Simulation summary

Formula, Method, Remark, Result
isolated platinum adatom on the (100) surface of copper subjected to 1.5% tensile biaxial strain, GGA-PBEsol, not checked against measurements, minimum activation energy for surface diffusion by hopping 1.071 eV; Ea for exchange with a surface atom 0.631 eV
a single W adatom on Ta(110) with Co in a quarter of its top layer, r²SCAN+rVV10, "not checked against measurements; the adatom is metastable, as it's lower once it enters or rearranges the surface; it may sink or react before it hops; the slab's magnetism may be an artefact; the added element's arrangement is assumed", minimum activation energy for surface diffusion by hopping 1.993 eV; Ea for exchange with a surface atom 0.220 eV
single molybdenum adatom on Ru(0001) whose surface layer is a quarter Ag, GGA-PBEsol, not checked against measurements; the added element's arrangement is assumed, minimum activation energy for surface diffusion by hopping 2.204 eV; Ea for exchange with a surface atom 2.227 eV
silver adatom on tungsten (110), RPBE, the same calculation in r2SCAN+rVV10 missed its lab check on barriers, minimum activation energy for surface diffusion by hopping 0.159 eV
single copper adatom on Mo(110) whose surface layer is a quarter Zr, RPBE, not checked against measurements; the added element's arrangement is assumed, minimum activation energy for surface diffusion by hopping 0.550 eV
lone Rh adatom on an Sb-doped Rh(111) surface (1/4 of top-layer sites substituted), RPBE, not checked against measurements; the added element's arrangement is assumed, minimum activation energy for surface diffusion by hopping 0.135 eV
isolated Ir adatom on Ir(110), RPBE, the same calculation in r2SCAN+rVV10 missed its lab check on barriers, minimum activation energy for surface diffusion by hopping 0.939 eV; second-lowest directional hopping barrier for surface diffusion 1.333 eV; Ea for exchange with a surface atom 0.922 eV
single ruthenium adatom on Co(0001) whose surface layer is a quarter Zr, RPBE, not checked against measurements; the added element's arrangement is assumed, minimum activation energy for surface diffusion by hopping 0.821 eV; Ea for exchange with a surface atom 1.136 eV
single Cu atom adsorbed on Si(111) with a monolayer of H (one atop each top-layer Si atom), rev-vdW-DF2, "the same calculation in r2SCAN+rVV10 missed its lab check on barriers; the adatom is metastable, as it's lower once it enters or rearranges the surface", minimum activation energy for surface diffusion by hopping 0.066 eV
"Ag/TiN(100) (single adatom, bare surface)", RPBE, the same calculation in r2SCAN+rVV10 missed its lab check on barriers; the program warned about an electronic state, minimum activation energy for surface diffusion by hopping 0.040 eV